Computed values

Task: estimate the r2SCAN-D4//ωB97X-D3(BJ) result for the gas-phase reaction of WOCl4 with CH3C(O)OH giving WO(CH3C(O)O)Cl3 and HCl (remark: the same calculation in ωB97M-V missed its lab check on transition metals' reaction enthalpies).
Answer: molar reaction enthalpy ΔrH at T = 298 K -18.3 kJ mol⁻¹

Q: What does PW6B95-D3(BJ)//ωB97X-D3(BJ) give for the gas-phase ligand exchange WBr5 + BCl3 → WBr4Cl + BBrCl2 (remark: not checked against measurements; strong spin-orbit coupling is left out)?
A: The molar reaction enthalpy ΔrH at T = 298 K is 13.9 kJ mol⁻¹.

Task: estimate the ωB97M-V//ωB97X-D3(BJ) (ωB97X-V for some structures) result for the gas-phase protolysis Ru(Me-amd)2(CO)2 + CH3OH → Ru(Me-amd)(CH3O)(CO)2 + HMe-amd (HMe-amd: N,N'-dimethylacetamidine, Me-amd: N,N'-dimethylacetamidinate) (remark: this method missed its lab check on transition metals' reaction enthalpies).
Answer: molar reaction enthalpy ΔrH at T = 298 K 115.3 kJ mol⁻¹, ΔrG(100 °C, 1 bar) 102.4 kJ mol⁻¹, ΔrG(200 °C, 1 bar) 97.6 kJ mol⁻¹, ΔrG(300 °C, 1 bar) 92.6 kJ mol⁻¹ and ΔrG(400 °C, 1 bar) 87.3 kJ mol⁻¹

Q: What does r2SCAN-D4//ωB97X-D3(BJ) give for the gas-phase formation of GeCl3OCH2CH3 and HCl from GeCl4 and CH3CH2OH by protonolysis?
A: The molar reaction enthalpy ΔrH at T = 298 K is 12.6 kJ mol⁻¹.

Task: estimate the ωB97M-V//ωB97X-D3(BJ) result for the gas-phase formation of MoO(NH2)2Cl2 and HCl from MoO(NH2)Cl3 and NH3 by protonolysis (remark: this method missed its lab check on transition metals' reaction enthalpies).
Answer: molar reaction enthalpy ΔrH at T = 298 K 11.9 kJ mol⁻¹, ΔrG(100 °C, 1 bar) 19.9 kJ mol⁻¹, ΔrG(200 °C, 1 bar) 21.3 kJ mol⁻¹, ΔrG(300 °C, 1 bar) 22.5 kJ mol⁻¹ and ΔrG(400 °C, 1 bar) 23.5 kJ mol⁻¹

Task: estimate the PBE0-D3(BJ)//ωB97X-D3(BJ) result for the gas-phase formation of Sc(CH3O)3 and HBr from Sc(CH3O)2Br and CH3OH by protonolysis (remark: the same calculation in ωB97M-V missed its lab check on transition metals' reaction enthalpies).
Answer: molar reaction enthalpy ΔrH at T = 298 K 52.5 kJ mol⁻¹

Q: What does ωB97M-V//ωB97X-D3(BJ) give for the homogeneous gas reaction in which Mo(CH3)2F4 and Al(CH3)3 swap ligands to yield Mo(CH3)3F3 and Al(CH3)2F (remark: not checked against measurements)?
A: The molar reaction enthalpy ΔrH at T = 298 K is -72.4 kJ mol⁻¹, the ΔrG(100 °C, 1 bar) is -73.8 kJ mol⁻¹, the ΔrG(200 °C, 1 bar) is -74.6 kJ mol⁻¹, the ΔrG(300 °C, 1 bar) is -75.4 kJ mol⁻¹ and the ΔrG(400 °C, 1 bar) is -76.2 kJ mol⁻¹.

Task: estimate the PBE0-D3(BJ)//ωB97X-D3(BJ) result for the gas-phase formation of SiH(CH3)(OH)2 and CH4 from SiH(CH3)2(OH) and H2O by protonolysis.
Answer: molar reaction enthalpy ΔrH at T = 298 K -106.3 kJ mol⁻¹

Q: What does PBE0-D3(BJ)//ωB97X-D3(BJ) give for the gas-phase ligand exchange Al(CH3)F2 + Al(CH3)3 → Al(CH3)2F + Al(CH3)2F (remark: not checked against measurements)?
A: The molar reaction enthalpy ΔrH at T = 298 K is -13.5 kJ mol⁻¹.

Task: estimate the PBE0-D3(BJ)//ωB97X-D3(BJ) result for the gas-phase addition Mo((CH3)3CN)2Cl2 + SiH2Cl2 → Mo(SiH2ClNC(CH3)3)((CH3)3CN)Cl3 (remark: not checked against measurements).
Answer: molar reaction enthalpy ΔrH at T = 298 K -37.3 kJ mol⁻¹

Q: What does PBE0-D3(BJ)//ωB97X-D3(BJ) give for the homogeneous gas reaction in which GaF3 and SiCl4 swap ligands to yield GaClF2 and SiCl3F (remark: not checked against measurements)?
A: The molar reaction enthalpy ΔrH at T = 298 K is -82.7 kJ mol⁻¹.

Q: What does ωB97M-V//ωB97X-D3(BJ) give for the homogeneous gas reaction in which VCl4 and Si2H6 swap ligands to yield VHCl3 and SiH3SiH2Cl (remark: not checked against measurements)?
A: The molar reaction enthalpy ΔrH at T = 298 K is 34.6 kJ mol⁻¹, the ΔrG(100 °C, 1 bar) is 18.3 kJ mol⁻¹, the ΔrG(200 °C, 1 bar) is 14.1 kJ mol⁻¹, the ΔrG(300 °C, 1 bar) is 9.9 kJ mol⁻¹ and the ΔrG(400 °C, 1 bar) is 5.7 kJ mol⁻¹.

Q: What does PBE0-D3(BJ)//ωB97X-D3(BJ) give for the gas-phase formation of Sn(CH3O)3Cl and HCl from Sn(CH3O)2Cl2 and CH3OH by protonolysis?
A: The molar reaction enthalpy ΔrH at T = 298 K is 63.0 kJ mol⁻¹.

Q: What does PW6B95-D3(BJ)//ωB97X-D3(BJ) give for the gas-phase insertion reaction of SiF2 with SiH(CH3)3 giving CH3SiH(CH3)SiF2CH3?
A: The molar reaction enthalpy ΔrH at T = 298 K is -134.3 kJ mol⁻¹.

Q: What does ωB97M-V//ωB97X-D3(BJ) give for the gas-phase ligand exchange CoCl2 + SiH3N(CH3)2 → Co(N(CH3)2)Cl + SiH3Cl (remark: not checked against measurements)?
A: The molar reaction enthalpy ΔrH at T = 298 K is 47.6 kJ mol⁻¹, the ΔrG(100 °C, 1 bar) is 42.3 kJ mol⁻¹, the ΔrG(200 °C, 1 bar) is 41.0 kJ mol⁻¹, the ΔrG(300 °C, 1 bar) is 39.8 kJ mol⁻¹ and the ΔrG(400 °C, 1 bar) is 38.7 kJ mol⁻¹.

Q: What does PW6B95-D3(BJ)//ωB97X-D3(BJ) give for the silyl-transfer reaction AlCl3 + Si2Cl6 → Al(SiCl3)Cl2 + SiCl4 in the gas phase (remark: not checked against measurements)?
A: The molar reaction enthalpy ΔrH at T = 298 K is 53.7 kJ mol⁻¹.

Q: What does r2SCAN-D4//ωB97X-D3(BJ) give for the gas-phase formation of Ti(CH3O)3Br and HBr from Ti(CH3O)2Br2 and CH3OH by protonolysis (remark: the same calculation in ωB97M-V missed its lab check on transition metals' reaction enthalpies)?
A: The molar reaction enthalpy ΔrH at T = 298 K is 14.3 kJ mol⁻¹.

Q: What does PBE0-D3(BJ)//ωB97X-D3(BJ) give for the gas-phase ligand exchange WOF4 + SiCl(CH3)3 → WOClF3 + SiF(CH3)3 (remark: not checked against measurements)?
A: The molar reaction enthalpy ΔrH at T = 298 K is -12.6 kJ mol⁻¹.

Task: estimate the CCSD(T)//ωB97X-D3(BJ) result for the homogeneous gas reaction in which SiH(OCH3)3 and BH3 swap ligands to yield SiH2(OCH3)2 and BH2OCH3 (remark: not checked against measurements).
Answer: molar reaction enthalpy ΔrH at T = 298 K -33.2 kJ mol⁻¹

Task: estimate the r2SCAN-D4//ωB97X-D3(BJ) result for the formation of CoH(OH)Cl2 from CoCl2 and H2O by gas-phase oxidative addition (remark: the same calculation in ωB97M-V missed its lab check on transition metals' reaction enthalpies; a species has a lower, rearranged form).
Answer: molar reaction enthalpy ΔrH at T = 298 K 140.6 kJ mol⁻¹

Q: What does PBE0-D3(BJ)//ωB97X-D3(BJ) give for the gas-phase formation of WH2(O)2 and HCl from WH(O)2Cl and H2 by protonolysis (remark: the same calculation in ωB97M-V missed its lab check on transition metals' reaction enthalpies)?
A: The molar reaction enthalpy ΔrH at T = 298 K is 140.8 kJ mol⁻¹.

Task: estimate the ωB97M-V//ωB97X-D3(BJ) result for the gas-phase reaction MoCp2 + Si(OH)(NH2)3 → MoH(OSi(NH2)3)Cp2 (second reactant: a molecular model of a silanol on nitride; surface modeled: silicon nitride) (remark: not checked against measurements).
Answer: molar reaction enthalpy ΔrH at T = 298 K -85.3 kJ mol⁻¹, ΔrG(100 °C, 1 bar) -6.9 kJ mol⁻¹, ΔrG(200 °C, 1 bar) 14.4 kJ mol⁻¹, ΔrG(300 °C, 1 bar) 35.7 kJ mol⁻¹ and ΔrG(400 °C, 1 bar) 56.9 kJ mol⁻¹

Task: estimate the PW6B95-D3(BJ)//ωB97X-D3(BJ) result for the formation of NiH(SiHCl2)Cl2 from NiCl2 and SiH2Cl2 by gas-phase oxidative addition (remark: the same calculation in ωB97M-V missed its lab check on transition metals' reaction enthalpies; spin-contaminated; a species has a lower, rearranged form; a species is a high-lying singlet, not what would really form).
Answer: molar reaction enthalpy ΔrH at T = 298 K 163.0 kJ mol⁻¹

Task: estimate the r2SCAN-D4//ωB97X-D3(BJ) result for the gas-phase formation of Al(CH3O)3 and CH4 from Al(CH3O)2(CH3) and CH3OH by protonolysis.
Answer: molar reaction enthalpy ΔrH at T = 298 K -130.1 kJ mol⁻¹

Q: What does PW6B95-D3(BJ)//ωB97X-D3(BJ) give for the homogeneous gas reaction in which SiHCl2CH2CH3 and Zn(C2H5)2 swap ligands to yield SiCl2(CH2CH3)2 and ZnH(C2H5) (remark: not checked against measurements)?
A: The molar reaction enthalpy ΔrH at T = 298 K is -40.2 kJ mol⁻¹.

Q: What does PW6B95-D3(BJ)//ωB97X-D3(BJ) give for the gas-phase oxidative addition Ru(CH3)Cp(CO) + HBr → RuH(CH3)CpBr(CO) (remark: the same calculation in ωB97M-V missed its lab check on transition metals' reaction enthalpies; a species has a lower, rearranged form)?
A: The molar reaction enthalpy ΔrH at T = 298 K is -114.7 kJ mol⁻¹.

Q: What does r2SCAN-D4//ωB97X-D3(BJ) give for the gas-phase reaction Hf(CH3O)3Cp + SiH(OSiH3)3 → HfH(CH3O)2Cp + Si(OCH3)(OSiH3)3 (second reactant: a molecular model of a hydride; surface modeled: silica) (remark: not checked against measurements)?
A: The molar reaction enthalpy ΔrH at T = 298 K is 32.3 kJ mol⁻¹.

Task: estimate the r2SCAN-D4//ωB97X-D3(BJ) result for the gas-phase formation of SiF3OCH2CH3 and HF from SiF4 and CH3CH2OH by protonolysis.
Answer: molar reaction enthalpy ΔrH at T = 298 K 27.8 kJ mol⁻¹

Q: What does ωB97M-V//ωB97X-D3(BJ) give for the formation of Rh(CH2CHCH2)Cl2(CO)2 from Rh(CH2CHCH2)(CO)2 and Cl2 by gas-phase oxidative addition (remark: this method missed its lab check on transition metals' reaction enthalpies)?
A: The molar reaction enthalpy ΔrH at T = 298 K is -213.5 kJ mol⁻¹, the ΔrG(100 °C, 1 bar) is -154.1 kJ mol⁻¹, the ΔrG(200 °C, 1 bar) is -138.1 kJ mol⁻¹, the ΔrG(300 °C, 1 bar) is -122.3 kJ mol⁻¹ and the ΔrG(400 °C, 1 bar) is -106.7 kJ mol⁻¹.

Q: What does ωB97M-V//ωB97X-D3(BJ) give for the silyl-transfer reaction RhCl3 + SiH2Cl2 → Rh(SiHCl2)Cl2 + HCl in the gas phase (remark: not checked against measurements; a ground state's spin is unsure)?
A: The molar reaction enthalpy ΔrH at T = 298 K is -97.4 kJ mol⁻¹, the ΔrG(100 °C, 1 bar) is -90.0 kJ mol⁻¹, the ΔrG(200 °C, 1 bar) is -87.6 kJ mol⁻¹, the ΔrG(300 °C, 1 bar) is -85.2 kJ mol⁻¹ and the ΔrG(400 °C, 1 bar) is -82.9 kJ mol⁻¹.

Task: estimate the CCSD(T)//ωB97X-D3(BJ) result for the gas-phase formation of BClF2 and HCl from BCl2F and HF by protonolysis.
Answer: molar reaction enthalpy ΔrH at T = 298 K -65.0 kJ mol⁻¹

Q: What does r2SCAN-D4//ωB97X-D3(BJ) give for Cu(Me-amd)(g) + H(g) → Cu(CH3NC(CH2)NCH3)(g) + H2(g) (Me-amd: N,N'-dimethylacetamidinate) (remark: the same calculation in ωB97M-V missed its lab check on transition metals' reaction enthalpies)?
A: The molar reaction enthalpy ΔrH at T = 298 K is -50.7 kJ mol⁻¹.